According to PBE, MgCu4Sn-type Ni$_4$MgLa has a density of 7.25 g/cm³, an energy above competing phases of -23 meV/atom, a cohesive energy of 4.43 eV/atom and a states at Fermi level of 1.05 per eV per atom.
At the r2SCAN level, ZrCo$_2$Ge (space group Fm$\bar{3}$m) shows an energy of the cheapest swap of two unlike atoms of 3.00 eV.
At the r2SCAN level, InLiO$_2$ (space group R$\bar{3}$m) shows a net moment of 0.00 μB/atom.
At the r2SCAN level, a (001) slab of Ta$_4$Si$_3$As$_5$ (space group P$\bar{4}$2m) (remark: on (001), nearest to As and Ta) shows a barrier to splitting gaseous H2 in r2SCAN of 0.93 eV, a transition-state energy for splitting H2 in r2SCAN of 0.93 eV and an energy of H2's fragments side by side in r2SCAN of 0.19 eV.
According to r2SCAN, PaSm$_2$PO$_4$ (space group R$\bar{3}$m) has a volume of 16.1 Å³/atom.
According to VASP (PBE), the negatively charged NV center with one side-site and one back-site silicon atom in diamond strained by (+1%, +1%, +0.5%) has a zero-field splitting D of 2886 MHz, a rhombic splitting E of 612 MHz and a contact coupling a of ¹³C at C1 of 137 MHz.
According to r2SCAN, RhCaGe (space group Pnma) has an energy of formation of -0.81 eV/atom.
According to PBE, a (112) slab of InHgAs$_2$ (space group I$\bar{4}$2d) has a surface energy of 0.11 J/m2.
At the PBEsol with the dimer method level, ballistically displaced Hg in InAs subjected to −2% strain shows a barrier against return of 0.298 eV.
According to r2SCAN, Zr$_2$As (space group I4/mmm) has a net moment of 0.00 μB/atom.
According to r2SCAN+rVV10, the (110) surface of Ag3TaSe4 (space group P-43m) has a semilocal ionisation energy of 4.90 eV and a semilocal electron affinity of 3.04 eV.
According to r2SCAN, Ni$_4$La$_3$B$_4$C$_3$ (space group I4/mmm) has a net moment of 0.00 μB/atom.